Simulation summary

ScAl7N8 [Cm], phosphorus interstitial defect, chemically ordered alloy by DFT-HSE06 (remark: a lower state may be missing; the host's gap may be too narrow; this method missed its lab check) -> transition level above valence band (+3/0) 2.39 eV, transition level below conduction band (+3/0) 2.96 eV
anatase titanium dioxide [I4_1/amd], nitrogen substitutional on oxygen, spin magnetic moments of 0 and 1 μB in charge states +7 and +6, respectively by HSE06 + one-dimensional multiphonon theory (remark: it has rearranged away from the named sites; the same atoms are lower as another defect; one charge is never the lowest (negative U); an unsure charge correction; one vibration describes it poorly; from an extrapolated curve; other routes probably dominate; such values missed their lab check badly, and real capture can be far faster) -> direct multiphonon capture cross-section at 300 K (electron capture at charge +7) 1.2e-14 cm², direct multiphonon capture cross-section at 150 K (electron capture at charge +7) 2.9e-14 cm², direct multiphonon capture cross-section at 450 K (electron capture at charge +7) 7.1e-15 cm², direct multiphonon capture coefficient at 300 K (electron capture at charge +7) 1.6e-07 cm³/s, activation energy of the capture cross-section near 300 K (electron capture at charge +7) -0.03 eV
ligand-exchange equilibrium [WO(OH)3(H2O)2] + H4SiO4 ⇌ [WO(H3SiO4)(OH)2(H2O)2] + H2O in water, ligand, in any protonation state: silicate by PBE0-D3(BJ)/SMD//B3LYP-D4 with no outer waters (remark: not checked against measurements, and ωB97M-V/SMD's mean absolute error on binding constants is 9.3 log units) -> log10 of the equilibrium constant at 25 °C 2.1
reaction Rh(acac)3(g) + SiHCl3(g) + 5/2 H2(g) → RhSi(s) + 3 CH3CCH(g) + 3 CH2CO(g) + 3 HCl(g) + 3 H2O(g), acac: acetylacetonate by ωB97M(2) with measured sublimation enthalpies and rev-vdW-DF2's formation energy of the solid (remark: the same calculation in ωB97M-V missed its lab check) -> reaction enthalpy at 298 K 8.84 eV
(0001)-oriented α-Al2O3 with a hydroxylated surface (15.3 bridging OH sites/nm²), band of the bend of OH bonded to two Al and Hf (the higher in wavenumber of 2 such; one mode per cell) at the reacting site after the step O-H* + O-Hf(OH)3* → (O)2Hf(OH)2* + H2O (earlier: HfCl4 binds at O-H and loses Cl as HCl, then H2O replaces the grafted group's Cl with OH, releasing HCl (three times)), 1.4 nm² supercell by DFT-PBEsol (remark: such values missed their lab check in r2SCAN+rVV10; the product may have lower forms) -> harmonic wavenumber 1033 cm-1
aluminum arsenide [F-43m], Al PKA, T = 0 K, 144 atoms, CN = 4 (As), initial velocity along [-1 0.15 0.55], 46° off the PKA→bonded neighbor vector, impact parameter b = 1.1 Å to As 4.6 Å ahead by r2SCAN molecular dynamics (remark: not checked against measurements; from the kinematics of one head-on collision with a free atom) -> minimum Xe ion energy to give the threshold recoil (for any lasting damage) 50.2 eV, minimum electron energy to give the threshold recoil (for any lasting damage) 275 keV
diamond-cubic germanium [Fd-3m], cobalt interstitial defect, at the measured lattice, charge +1, spin 1, about Td symmetry, nucleus: Ge with 4 Ge at 2.45 to 2.49 Å and 1 Co at 2.53 Å, 2.53 Å from the atom with the most spin, mean of 4 alike by PBEsol on HSE06 geometries -> net spin on the atom (in its Voronoi cell) 0.028 electrons
extra Co atom in organosilicate glass (SiCOH) with CH2 as a quarter of its bridges, charge state q = +1, arithmetic mean over cells by PBEsol on r2SCAN geometries (remark: not checked against measurements; the glass is a bond-switching model) -> barrier to migrate 10 Å from its lowest site 0.84 eV
monoclinic hafnia [P2_1/c], complex formed by a carbon substitutional on oxygen and a strontium substitutional on hafnium, lowest-energy configuration for each charge state by DFT-r2SCAN (remark: the pair may not be bound; not checked against measurements) -> relaxation volume (charge -3, Fermi level at the valence band top) 23.0 Å³, relaxation volume (charge -3, Fermi level at the conduction band bottom) 20.4 Å³
N on Si's site with added H near the interface of Si4O5N2 on Si(001), 3.9 Å into the Si from interface 1 by DFT-r2SCAN (remark: one site in one model; not checked against measurements) -> binding energy (positive if bound) relative to interstitial H 5.5 Å into the Si (Fermi level at the VBM of Si) 1.77 eV, binding energy (positive if bound) relative to interstitial H 5.5 Å into the Si (Fermi level at mid-gap of Si) 2.15 eV, binding energy (positive if bound) relative to interstitial H 5.5 Å into the Si (Fermi level at the CBM of Si) 2.14 eV
Ga-Zn-O in the amorphous phase (Ga:Zn at. ratio 1:2), O atom (bonded to 1 Ga and 3 Zn; 3.78 Å from the defect) at an O vacancy (charge 0; the missing O was bonded to 1 Ga and 3 Zn; nearest metals Ga at 1.4 Å, Zn at 2.0 Å, Zn at 2.4 Å, Zn at 2.5 Å and Ga at 3.4 Å) by DFT-r2SCAN (remark: such values missed their lab check; a learned potential made the glass; includes a lasting rearrangement of the glass) -> quadrupole coupling C_Q of ¹⁷O -1.81 MHz, field-gradient asymmetry η 0.41
fluorine-passivated wurtzite ZnO(10-10) with 11.9 fluorine atoms per nm², ligand transfer F* + BCl3 → Cl* + BFCl2, which hands Cl to a top Zn atom (originally bonded to 4 F and 1 O; already with 1 Cl in place of as many F), surface unit cell of 1.34 nm² by ωB97M-V//r2SCAN+rVV10 (remark: r2SCAN+rVV10 missed its lab check on barriers; a barrierless path may exist; a more strongly bound state lies off this path; the saddle covers only part of the step; the surface is metastable, as it has a lower form) -> overall barrier (largest rise from any state to a later one, desorption included) 0.46 eV
the aqueous cleavage of the Si-N bond of Si(NHSiH3)(NH2)2-NH2 (a cluster model of silicon nitride) by HF, 3 further explicit waters, etchant at 1 mol/L, associative path by B3LYP-D4/C-PCM (remark: this method missed its lab check; ωB97M-V's Si-N barriers are far below those from measured etch rates) -> Gibbs energy rise at 25 °C (between the two points that set ωB97M-V's barrier) 16.0 kJ/mol
hexagonal 2H-MoSe2 (P63/mmc) with Se sites 2.08% occupied by Si (6.7×10²⁰ dopants/cm³), layered bulk, periodic dopants (q = 0), undoped r2SCAN+rVV10 cell, w/o SOC by r2SCAN on r2SCAN+rVV10 geometries (remark: not checked against measurements) -> shift on doping of the lowest level into which the valence band edge splits -0.053 eV, spectral weight of the lowest level into which the valence band edge splits 89 %, shift on doping of the second-lowest level into which the valence band edge splits 0.827 eV, spectral weight of the second-lowest level into which the valence band edge splits 9 %
In-Ga-O in the amorphous phase (In:Ga at. ratio 2:1), O atom (bonded to 3 In and 1 Ga; 3.55 Å from the defect) at an O vacancy holding one H (charge -1; as H on metal; the missing O was bonded to 4 In; nearest metals In at 2.0 Å, In at 2.2 Å, In at 2.4 Å, In at 2.6 Å and Ga at 3.4 Å) by HSE06 on r2SCAN geometries (remark: such values missed their lab check; a learned potential made the glass; it may ionize in a larger cell; metals trap two of the electrons, and in HSE06 such forms are almost never as stable as charge +1; includes a lasting rearrangement of the glass) -> quadrupole coupling C_Q of ¹⁷O 2.52 MHz
reaction Hacac* → acac* + H* on Al/Cu-terminated θ-CuAl2(101), Hacac: acetylacetone (enol), acac: acetylacetonate by optB88-vdW//rev-vdW-DF2 (remark: the same calculation in rev-vdW-DF2 missed its lab check) -> activation barrier from the adsorbed reactant 0.46 eV, energy of the transition state relative to the gas-phase reactant -0.96 eV